DFT results

* As4Te3SeCl4 (P1): MN12-SX computed band gap 1.27 eV
* Zn2HgSeTe2 (Imm2): r²SCAN lowest optical phonon at the zone centre (negative if imaginary) 26.93 cm⁻¹
* SrCa5P3At3 (Cm), at 6 GPa: DD-r2SCANH computed band gap 2.56 eV
* ordered Hf0.25Zr0.75Cl2 (R3m): rVV10 volume 21.7 Å³ per atom
* AlYN2 (P3m1): GGA-PBEsol bulk modulus 138 GPa
* Na2CsSbS4 (I-42m): GGA-PBEsol volume 29.3 Å³ per atom
* ordered Hf0.75Ti0.25Ir (Imm2), -1% biaxial strain in the (100) plane: r²SCAN lattice constant a 6.092 Å, lattice constant b 6.956 Å, lattice constant c 6.241 Å, density 16.98 g/cm³, mean distance to the nearest neighbour 2.708 Å, shortest distance from Hf to its first shell of neighbours 2.731 Å
* ordered Ge0.75Sn0.25O2 (P2/m): r²SCAN mean distance from the Sn site to its 6 nearest neighbours 2.033 Å